Simulation summary

formula, symmetry, case, functional, remark, result
ZrAgInAl, Pmmm, -, r2SCAN meta-GGA, -, resistivity ρ at 300 K 13 micro-ohm cm
SrIn5Pd2, Immm, -, SevenNet-0 (machine-learned potential), -, cell volume per atom 25 Å³ per atom
zinc monoxide, P63mc, -1% equibiaxial strain in (11-20), PET-MAD-S 1.6 (machine-learned potential), without LO-TO splitting, ω_max(Γ) 563 cm-1
Rh2PdZn3, P4/mmm, "+1% biaxial strain in (100), no Poisson relaxation", PET-OMat-S (machine-learned potential), without LO-TO splitting, ω_max(Γ) 206 cm-1
Ca3Al2Se6, R3, -, r²SCAN+rVV10, -, calculated minimum direct band gap 2.087 eV
Cu2SiO3, Cmc21, -, PET-OMAD-S (machine-learned potential), doubtful, G_Hill 25.36 GPa; polycrystalline Young's modulus (Hill) 66.30 GPa; ν_VRH 0.307; longitudinal wave speed cL in a polycrystal 4.580 km/s; polycrystalline transverse sound velocity 2.416 km/s; Debye temperature derived from elastic moduli 342.5 K
SrCdO2, P4/mmm, -, r2SCAN meta-GGA, -, enthalpy of formation -2.0 eV per atom
NaSc2BiO6, R3, -, SevenNet-0 (machine-learned potential), -, lowest zone-centre optic mode frequency (negative when imaginary) 129.3 cm-1
MnFe2Ga, Fm-3m, -, r2SCAN meta-GGA, not the ground state; doubtful, cell volume per atom 12 Å³ per atom
In2GaTe3, P-3m1, -1% biaxial strain in the (0001) plane, vdW-DF2, -, cell volume per atom 34 Å³ per atom
V2CrFe, Fm-3m, -, SevenNet-0 (machine-learned potential), -, enthalpy of formation -0.2 eV per atom
HfZr2GeO8, Cmm2, -, GGA-PBEsol, -, cell volume per atom 12 Å³ per atom
Sr2AuP, R3m, -, GGA-PBEsol, -, G_Hill 16.80 GPa; polycrystalline Young's modulus (Hill) 43.35 GPa; C11 58.64 GPa; C12 25.75 GPa; C13 22.38 GPa
MgAlGaSnAs4, I-4, at 3 GPa, MACE-MPA-0 (machine-learned potential), without LO-TO splitting, ω_max(Γ) 344 cm-1
ditantalum pentoxide, Pmmn, +1.6% equibiaxial strain in (100), GGA-PBEsol, -, maximum zone-centre phonon frequency ω_max of the modelled cell 956.2 cm-1; ΔE vs. the undeformed cell 7.765 meV/atom; mean in-plane stress σ∥ (positive = tensile) 5.480 GPa
Ta8SiC3, P-3m1, -, HSE06 hybrid DFT, -, density of states within about 0.4 eV of the Fermi energy 0.269 states/eV per atom; maximum zone-centre phonon frequency ω_max of the modelled cell 642.0 cm-1; energy relative to the composition-weighted average of Ta2C and Ta2Si in their P-3m1 forms 164.8 meV/atom
Be2CdZnO4, P3m1, -, MACE-MPA-0 (machine-learned potential), -, enthalpy of formation -1.9 eV per atom
SrMgTe2, R-3m, -, PET-OMAD-S (machine-learned potential), -, cell volume per atom 30 Å³ per atom
LiHfIrSn, F-43m, -, GGA-PBEsol, -, directional harmonic mean hole mass ⟨1/mh*⟩⁻¹ 0.636 m_e; G_Hill 81.25 GPa; polycrystalline Young's modulus (Hill) 207.8 GPa; C11 225.2 GPa; C12 122.5 GPa
HfCu3, Pm-3m, -, SevenNet-0 (machine-learned potential), -, lowest zone-centre optic mode frequency (negative when imaginary) 69.11 cm-1
BeCu2Cl4, I-42m, at 16 gigapascals, DFT-LDA, -, calculated minimum direct band gap 2.363 eV
Ta3P5, Cmcm, +3% equibiaxial strain in (010), r2SCAN meta-GGA, -, cell volume per atom 20 Å³ per atom
Ru2CuAl3, Cmmm, -, PET-OMat-S (machine-learned potential), -, G_Hill 97.52 GPa; polycrystalline Young's modulus (Hill) 245.4 GPa; ν_VRH 0.258; longitudinal wave speed cL in a polycrystal 6.467 km/s; polycrystalline transverse sound velocity 3.691 km/s; Debye temperature derived from elastic moduli 514.1 K
BaCN2, R-3m, -, PET-OMat-S (machine-learned potential), -, cell volume per atom 21 Å³ per atom